First-principles data

Calculations on the reaction HCOOH* → COOH* + H* on Rh(111) precovered with 3.0 PF3 per nm² (1.01 nm² cell) with harmonic transition-state theory on rev-vdW-DF2 (remark: this method missed its lab check on clean surfaces' barriers) yield a 200 °C forward rate constant, log10(k/s⁻¹) of 8.5, a 300 °C forward rate constant, log10(k/s⁻¹) of 9.2, a 400 °C forward rate constant, log10(k/s⁻¹) of 9.7 and a log10 k<sub>b</sub> (s⁻¹ per site, unit coverages) at 300 °C of 3.8.
Calculations on the reaction Zn(C2H5)2(g) + H* → ZnC2H5* + C2H6(g) (exchange with a surface group; the molecule's C atom bonds to the surface group's H atom, and the rest of the molecule stays on the surface) at a surface P atom on H-passivated GaP(001) 2×2 surface (one H on each dimer, 1.18 nm² cell) with r2SCAN+rVV10 (remark: not checked against measurements) yield an E<sub>a</sub> (from the adsorbed state) of 0.85 eV, a transition-state energy relative to the separated reactants of 0.14 eV, a reverse barrier from the adsorbed products of 1.73 eV and an overall ΔE‡ including the desorption step (greatest rise from any state to any that follows it) of 0.85 eV.